Computed values

With SevenNet-0 (machine-learned potential), we obtain for ThAu2Ge2 (P4/nmm) (remark: doubtful: it relaxed to a cell whose proportions differ from the given one's by over 8%) a lowest zone-centre optic mode frequency (negative when imaginary) of 10.06 cm⁻¹.
With MACE-MPA-0 (machine-learned potential), we obtain for Cr2CdSiO6 (P-3m1) (remark: doubtful: it relaxed to a cell whose proportions differ from the given one's by over 8%) a lowest zone-centre optic mode frequency (negative when imaginary) of -33.38 cm⁻¹.
Calculations on Zn2SrPAs (P4mm) with PET-OMAD-S (machine-learned potential) yield a lowest zone-centre optic mode frequency (negative when imaginary) of 73.46 cm⁻¹.
Calculations on InGaSe2 (P63mc) with PET-MAD-S 1.6+D3(BJ) (machine-learned potential) yield a lowest zone-centre optic mode frequency (negative when imaginary) of 17.99 cm⁻¹.
With GGA-PBEsol, we obtain for V2CSi (R-3m) (on the lattice of Nb2CSi) a lowest zone-centre optic mode frequency (negative when imaginary) of 83.07 cm⁻¹.
With LDA, we obtain for NiRu (P4/mmm) (uniaxial ε_[100] = +3%, ε⊥ = 0) a lowest zone-centre optic mode frequency (negative when imaginary) of 167.4 cm⁻¹.
With GGA-PBEsol, we obtain for 1T-VTe2 a lowest zone-centre optic mode frequency (negative when imaginary) of 107.9 cm⁻¹.
With LDA, we obtain for Zn2AsBr (R3m) (uniaxial [11-20] strain of +1.5%) a lowest zone-centre optic mode frequency (negative when imaginary) of 39.41 cm⁻¹.
With PET-MAD-S 1.6 (machine-learned potential), we obtain for WVO5 (I4mm) a lowest zone-centre optic mode frequency (negative when imaginary) of -205.5 cm⁻¹.
With vdW-DF-cx, we obtain for SnSi5 (Imm2) a lowest zone-centre optic mode frequency (negative when imaginary) of 85.46 cm⁻¹.
Calculations on Ti2LaLiO6 (P4/mmm) with GGA-PBE yield a lowest zone-centre optic mode frequency (negative when imaginary) of -219.4 cm⁻¹, an average high-frequency dielectric constant of 6.338, a mean long-wavelength refractive index of 2.518 and a birefringence Δn (ne − no) of -0.032.
Calculations on ZnSiN2 (R3m) with SevenNet-l3i5 (machine-learned potential) yield a lowest zone-centre optic mode frequency (negative when imaginary) of 167.4 cm⁻¹.
With GGA-PBEsol, we obtain for alpha-Zr a lowest zone-centre optic mode frequency (negative when imaginary) of 66.54 cm⁻¹.
With GGA-PBEsol, we obtain for BaSrTi2O6 (R3m) (+2% biaxial strain in the (0001) plane) a lowest zone-centre optic mode frequency (negative when imaginary) of 76.95 cm⁻¹, an average high-frequency dielectric constant of 5.976, a mean long-wavelength refractive index of 2.445 and a birefringence Δn (ne − no) of -0.105. When Ba0.5Sr0.5TiO3 (alloy, Pm-3m) is measured, the electronic permittivity is 5.72 (298 K, square of refractive index, film deposited at 40% OMR, refractive index squared) and the refractive index is 2.37 (film, at 600 nm, 298 K).
Calculations on AlGaCu2O4 (P-3m1) (+3% equibiaxial strain in (0001)) with r²SCAN yield a lowest zone-centre optic mode frequency (negative when imaginary) of 61.84 cm⁻¹.
Calculations on hcp Re (P63/mmc) (+0.75% biaxial strain in the (0001) plane) with PET-OMAD-S (machine-learned potential) yield a lowest zone-centre optic mode frequency (negative when imaginary) of 114.5 cm⁻¹.
Calculations on alpha-B (R-3m) (+0.75% uniaxial strain along [1-100]) with r²SCAN yield a lowest zone-centre optic mode frequency (negative when imaginary) of 486.5 cm⁻¹.
With GGA-PBE, we obtain for SnZnPSb (Pmm2) a lowest zone-centre optic mode frequency (negative when imaginary) of -70.41 cm⁻¹.
With GGA-PBE, we obtain for Sc2AgAu (Fm-3m) a lowest zone-centre optic mode frequency (negative when imaginary) of 55.97 cm⁻¹.
Calculations on MoZrN2 (R-3m) with PET-OMAD-S (machine-learned potential) yield a lowest zone-centre optic mode frequency (negative when imaginary) of 161.8 cm⁻¹.
With GGA-PBEsol, we obtain for SnMgN2 (R3m) (+2% equibiaxial strain in (11-20)) a lowest zone-centre optic mode frequency (negative when imaginary) of 119.2 cm⁻¹.
Calculations on InSc2YN4 (I-4m2) (uniaxial [110] strain of -2%) with GGA-PBEsol yield a lowest zone-centre optic mode frequency (negative when imaginary) of 140.0 cm⁻¹.
Calculations on Al3Sb (I4/mmm) with PET-OMat-S (machine-learned potential) yield a lowest zone-centre optic mode frequency (negative when imaginary) of -61.78 cm⁻¹.
Calculations on alpha-WC with GGA-PBE yield a lowest zone-centre optic mode frequency (negative when imaginary) of 578.3 cm⁻¹.
Calculations on Rh2O3 (R-3c) (+3% biaxial strain in the (0001) plane, other dimensions held) with PET-OMat-S (machine-learned potential) yield a lowest zone-centre optic mode frequency (negative when imaginary) of 170.6 cm⁻¹.
With PET-OMat-S+D3(BJ) (machine-learned potential), we obtain for InAuBr4 (C2/m) a lowest zone-centre optic mode frequency (negative when imaginary) of -50.35 cm⁻¹.
Calculations on Mg3CdS4 (P-43m) with GGA-PBEsol yield a lowest zone-centre optic mode frequency (negative when imaginary) of 78.52 cm⁻¹, an average high-frequency dielectric constant of 4.563, a mean long-wavelength refractive index of 2.136 and a birefringence Δn (ne − no) of 0.000.
With MACE-MPA-0 (machine-learned potential), we obtain for MnSr2TeO6 (I4/m) a lowest zone-centre optic mode frequency (negative when imaginary) of -62.21 cm⁻¹.
With PET-MAD-S 1.6 (machine-learned potential), we obtain for Al3As2Sb (P3m1) a lowest zone-centre optic mode frequency (negative when imaginary) of 54.97 cm⁻¹.
Calculations on TiZrPb2Se6 (Cm) with GGA-PBEsol yield a lowest zone-centre optic mode frequency (negative when imaginary) of -39.11 cm⁻¹.
Calculations on ZrHfN2 (P4/mmm) with GGA-PBE yield a lowest zone-centre optic mode frequency (negative when imaginary) of 171.7 cm⁻¹.
Calculations on SnGe3 (P-4m2) with LDA yield a lowest zone-centre optic mode frequency (negative when imaginary) of 59.77 cm⁻¹.